Task: estimate the DD-PBE0 result for interstitial oxygen in low-density amorphous InGaZnO4 (4.75 g/cm³) (at a site where it rests at charge 0 as a peroxide ion, with O bonded to Ga at 1.94 Å, Zn at 2.21 Å, and O bonded to Ga at 2.05 Å, In at 2.21 Å) (remark: a learned potential made the glass; not checked against measurements, and a related check on crystals missed; one site in one model; includes a lasting rearrangement of the glass).
Answer: (0/-2) transition level below the conduction band 1.93 eV and (0/-2) transition level above the valence band 2.32 eV

Task: estimate the r2SCAN meta-GGA result for H at an interstitial site in amorphous In-Ga-Zn oxide (In:Ga:Zn = 3:2:1 at. ratio) (independent structural model 4 with 174 atoms) (remark: a learned potential made the glass; not checked against measurements; the RPA puts such levels lower in energy; the trap may ionise in a larger cell).
Answer: depth of the thermodynamic transition level ε(+1/-1) below the CBM, using the most stable site for each charge -0.88 eV

Q: What does HSE06 (relaxed in HSE06) give for N on O's site in amorphous In-Ga oxide (In:Ga = 1:1) (mean over sites) (remark: a learned potential made the glass; not checked against measurements, and a related check on crystals missed; the RPA puts such levels lower in energy)?
A: The (+1/-1) transition level below the conduction band is 0.77 eV.

Task: estimate the HSE06 (relaxed in HSE06) result for F on O's site in amorphous In-Ga-Zn oxide (In:Ga:Zn = 3:1:1) (at an O site originally bonded to Ga at 1.86 Å, Zn at 2.06 Å, In at 2.34 Å, In at 2.48 Å) (remark: a learned potential made the glass; not checked against measurements; one site in one model).
Answer: (+1/-1) transition level below the conduction band -1.15 eV

Q: What does HISS give for N on O's site in amorphous In-Ga-Zn oxide (In:Ga:Zn = 3:1:2) (at an O site originally bonded to In at 2.08 Å, In at 2.16 Å, In at 2.20 Å, In at 2.28 Å) (remark: a learned potential made the glass; not checked against measurements, and a related check on crystals missed; one site in one model)?
A: The (+1/-1) transition level below the conduction band is 1.60 eV and the (+1/-1) transition level above the valence band is 1.62 eV.

Task: estimate the HSE06 (relaxed in HSE06) result for V_O in amorphous In-Ga-O (In:Ga = 2:1 at. ratio) (mean over samples) (remark: a learned potential made the glass; not checked against measurements; the RPA puts such levels lower in energy; some of its traps are shallow in r2SCAN, and may ionise in a larger cell).
Answer: depth of the thermodynamic transition level ε(+2/0) below the CBM, using the most stable site for each charge -0.47 eV

Q: What does r2SCAN meta-GGA give for an O2 molecule at an interstitial site in amorphous InGaZnO with an In:Ga:Zn ratio of 1:4:1 (in the configuration beside a void that for defect charge 0 is triplet-state O2, one oxygen atom having a 2.44 Å bond to zinc and the other no bond to a metal) (remark: a learned potential made the glass; not checked against measurements, and a related check on crystals missed; one site in one model)?
A: The (0/-2) transition level below the conduction band is 0.71 eV, the (0/-1) acceptor level below the conduction band is 0.49 eV and the (-1/-2) double acceptor level below the conduction band is 0.94 eV.

Task: estimate the HSE06 hybrid DFT result for V_O in a-In2O3 (mean value for 13 oxygen sites, each 4-fold coordinated by indium) (remark: a learned potential made the glass; not checked against measurements; the RPA puts such levels lower in energy; leaves out sites that trap nothing; some of its traps are shallow in r2SCAN, and may ionise in a larger cell).
Answer: (+2/0) transition level below the conduction band -0.59 eV and E_CBM − ε(+2/0), with any energy-lowering hop made in each charge state -0.79 eV